Crystal; Functional; Remark; Share of O atoms with coordination number 3 [%]; Share of O atoms with coordination number 4 [%]; Share of O atoms with coordination number 5 [%]
amorphous InZnO_x with In/Zn = 1/2 (atomic ratio); r²SCAN; a learned potential made the glass; 11; 85; 4
amorphous InGaO_x with In/Ga = 2/1 (atomic ratio); r²SCAN; a learned potential made the glass; 47; 53; 1
amorphous indium gallium magnesium oxide with In:Ga:Mg = 1:1:1; r²SCAN; "a learned potential made the glass; not checked against measurements"; 35; 62; 3